PBEsol on HSE06 geometries predicts that the S_As–H_i complex in ZB gallium(III) arsenide (charge +1, spin 1/2, about C3v symmetry, nucleus: As with 4 Ga at 2.42 to 2.45 Å, 4.57 Å from the atom with the most spin, mean of 3 alike) (remark: this charge is never the stable one) has a quadrupole coupling constant e²qQ/h of ⁷⁵As of 5.41 MHz and an atomic spin population (Voronoi partitioning) of 0.042 electrons.